r2SCAN with semicore states run on amorphous InGaZnO4 of low density (5.53 g/cm³), Zn atom (bonded to 4 O at 1.92 to 1.98 Å), defect-free, quenched sample 2 (remark: such values missed their lab check; a learned potential made the glass) finished: ⁶⁷Zn quadrupolar coupling constant C_Q = -5.5 MHz
HSE06 on r2SCAN geometries run on amorphous multicomponent oxide with In, Ga and Zn cations in a mole ratio of 5:1:6, Zn atom (bonded to 4 O; 3.40 Å from the defect) at an O vacancy (charge 0; the missing O was bonded to 2 In and 1 Ga; nearest metals Ga at 1.5 Å, In at 1.8 Å, Zn at 3.2 Å, In at 3.3 Å and Zn at 3.4 Å) (remark: such values missed their lab check; a learned potential made the glass; includes a lasting rearrangement of the glass) finished: ⁶⁷Zn quadrupolar coupling constant C_Q = -19.0 MHz
DFT (r2SCAN) run on amorphous Ga-Zn-O with Ga:Zn = 1:5, Zn atom (bonded to 4 O; 3.98 Å from the defect) at an O vacancy (charge 0; the missing O was bonded to 4 Zn; nearest metals Zn at 1.5 Å, Zn at 1.6 Å, Zn at 2.3 Å, Zn at 2.4 Å and Zn at 3.6 Å) (remark: such values missed their lab check; a learned potential made the glass) finished: ⁶⁷Zn quadrupolar coupling constant C_Q = 29.0 MHz, η (EFG) = 0.28
HSE06 on r2SCAN geometries run on amorphous In-Zn oxide (In:Zn = 1:1), Zn atom (with a share of the trapped electrons; neighbours O at 1.95 and 1.96 Å; nearest metal Zn at 2.59 Å; 1.35 Å from the defect) at an O vacancy (charge 0; the missing O was bonded to 1 In and 3 Zn; nearest metals Zn at 1.4 Å, Zn at 1.8 Å, Zn at 1.9 Å, In at 2.3 Å and Zn at 3.0 Å) (remark: such values missed their lab check; a learned potential made the glass) finished: ⁶⁷Zn quadrupolar coupling constant C_Q = 42.2 MHz, η (EFG) = 0.19
r2SCAN with semicore states run on amorphous multicomponent oxide with In, Ga and Zn cations in a mole ratio of 2:1:2, Zn atom (bonded to 4 O at 1.93 to 2.04 Å), non-defective cell, melt-quench realization 2 (remark: such values missed their lab check; a learned potential made the glass) finished: ⁶⁷Zn quadrupolar coupling constant C_Q = 15.3 MHz
HSE06 on r2SCAN geometries run on amorphous In-Ga-Zn oxide (In:Ga:Zn = 2:1:3), Zn atom (bonded to 4 O and 1 H; to 4 O without the defect; 1.86 Å from the defect) at interstitial H (charge -1; as H on metal; nearest metals Zn at 1.6 Å, Zn at 1.9 Å, Zn at 2.1 Å, Zn at 2.3 Å and Zn at 3.0 Å) (remark: such values missed their lab check; a learned potential made the glass; usually not the lowest form at this charge) finished: ⁶⁷Zn quadrupolar coupling constant C_Q = 15.7 MHz
r2SCAN with semicore states run on amorphous multicomponent oxide with In, Ga and Zn cations in a mole ratio of 2:1:1, Zn atom (bonded to 4 O at 1.92 to 2.03 Å), non-defective cell, melt-quench realization 5 (remark: such values missed their lab check; a learned potential made the glass) finished: ⁶⁷Zn quadrupolar coupling constant C_Q = -10.9 MHz
DFT (r2SCAN) run on amorphous In-Ga-Zn oxide (In:Ga:Zn = 1:1:4), Zn atom (bonded to 4 O; 3.81 Å from the defect) at an O vacancy holding two H (charge 0; as two H on metals; the missing O was bonded to 1 Ga and 2 Zn; nearest metals Zn at 1.8 Å, Zn at 1.9 Å, Ga at 2.4 Å, Zn at 3.3 Å and Ga at 3.3 Å) (remark: such values missed their lab check; a learned potential made the glass) finished: ⁶⁷Zn quadrupolar coupling constant C_Q = 14.7 MHz, η (EFG) = 0.46
LAK on r2SCAN geometries run on amorphous In-Zn-O with In:Zn = 1:3, Zn atom (bonded to 4 O; 3.50 Å from the defect) at an O vacancy holding one H (charge -1; as H on metal; the missing O was bonded to 1 In and 3 Zn; nearest metals Zn at 1.5 Å, Zn at 2.0 Å, Zn at 2.1 Å, In at 2.1 Å and In at 3.5 Å) (remark: such values missed their lab check; a learned potential made the glass; it may ionize in a larger cell; metals trap two of the electrons, and in HSE06 such forms are almost never as stable as charge +1) finished: ⁶⁷Zn quadrupolar coupling constant C_Q = 28.3 MHz
LAK on r2SCAN geometries run on amorphous multicomponent oxide with In, Ga and Zn cations in a mole ratio of 1:1:2, Zn atom (bonded to 4 O; 4.00 Å from the defect) at an O vacancy holding two H (charge 0; as two H on metals; the missing O was bonded to 2 In and 2 Zn; nearest metals Zn at 1.8 Å, In at 2.2 Å, In at 2.4 Å, Zn at 3.0 Å and Ga at 3.4 Å) (remark: such values missed their lab check; a learned potential made the glass) finished: ⁶⁷Zn quadrupolar coupling constant C_Q = -7.0 MHz
HSE06 on r2SCAN geometries run on amorphous multicomponent oxide with In, Ga and Zn cations in a mole ratio of 3:1:1, Zn atom (bonded to 4 O at 1.91 to 2.31 Å), non-defective cell, melt-quench realization 3 (remark: such values missed their lab check; a learned potential made the glass) finished: ⁶⁷Zn quadrupolar coupling constant C_Q = 40.2 MHz
HSE06 on r2SCAN geometries run on amorphous multicomponent oxide with In, Ga and Zn cations in a mole ratio of 1:3:2, Zn atom (bonded to 4 O; 3.77 Å from the defect) at an O vacancy holding one H (charge -1; as H on metal; the missing O was bonded to 2 In and 1 Ga; nearest metals Ga at 1.8 Å, In at 1.8 Å, In at 2.0 Å, Ga at 3.2 Å and Ga at 3.2 Å) (remark: such values missed their lab check; a learned potential made the glass; it may ionize in a larger cell; metals trap two of the electrons, and in HSE06 such forms are almost never as stable as charge +1) finished: ⁶⁷Zn quadrupolar coupling constant C_Q = 21.4 MHz
DFT (r2SCAN) run on amorphous multicomponent oxide with In, Ga and Zn cations in a mole ratio of 3:1:2, Zn atom (bonded to 3 O at 1.86 to 1.96 Å), non-defective cell, melt-quench realization 7 (remark: such values missed their lab check; a learned potential made the glass) finished: ⁶⁷Zn quadrupolar coupling constant C_Q = 47.9 MHz, η (EFG) = 0.44
HSE06 on r2SCAN geometries run on amorphous In-Zn oxide (In:Zn = 1:2), Zn atom (bonded to 4 O; 3.80 Å from the defect) at interstitial H (charge -1; as H on metal; nearest metals Zn at 1.7 Å, Zn at 1.8 Å, In at 2.1 Å, Zn at 3.1 Å and Zn at 3.7 Å) (remark: such values missed their lab check; a learned potential made the glass; usually not the lowest form at this charge; the sign means little, as η is near 1) finished: ⁶⁷Zn quadrupolar coupling constant C_Q = 17.8 MHz
LAK on r2SCAN geometries run on amorphous multicomponent oxide with In, Ga and Zn cations in a mole ratio of 4:1:1, Zn atom (bonded to 4 O at 1.95 to 2.03 Å), non-defective cell, melt-quench realization 2 (remark: such values missed their lab check; a learned potential made the glass) finished: ⁶⁷Zn quadrupolar coupling constant C_Q = -16.3 MHz
HSE06 on r2SCAN geometries run on amorphous multicomponent oxide with In, Ga and Zn cations in a mole ratio of 1:3:6, Zn atom (bonded to 5 O; 3.50 Å from the defect) at an O vacancy holding one H (charge -1; as H on metal; the missing O was bonded to 1 Ga and 2 Zn; nearest metals Ga at 1.5 Å, Zn at 1.7 Å, Zn at 1.8 Å, Zn at 2.7 Å and Ga at 3.3 Å) (remark: such values missed their lab check; a learned potential made the glass; metals trap two of the electrons, and in HSE06 such forms are almost never as stable as charge +1; the sign means little, as η is near 1) finished: ⁶⁷Zn quadrupolar coupling constant C_Q = 13.8 MHz